First-principles data

We ran HSE06 on missing O atom near the interface of a SiO<sub>2</sub> film on Si(110) (3.4 Å from interface 2 in a-SiO<sub>2</sub>, coordinated by 2 Si) (remark: one site in one model; this method missed its lab check) and found that its A<sub>iso</sub>(29Si) of the atom with the highest spin population, q = +1 is -1077.0 MHz.

We ran HSE06 on missing N atom near the interface of a Si<sub>4</sub>O<sub>5</sub>N<sub>2</sub> film on Si(001) (depth 0.6 Å in Si (interface 1), site coordinated by 3 Si) (remark: one site in one model; the carrier is trapped on other atoms nearby; this method missed its lab check) and found that its A<sub>iso</sub>(29Si) of the atom with the highest spin population, q = 0 is -214.9 MHz.

When Si on C's site near the interface of SiO2 on 4H-SiC(11-20) (3.7 Å into the 4H-SiC from interface 2, at a site bonded to 4 Si) is calculated with HSE06 (remark: one site in one model; its depth differs with its charge; this method missed its lab check), the A<sub>iso</sub>(29Si) of the atom with the highest spin population, q = +3 is -104.8 MHz.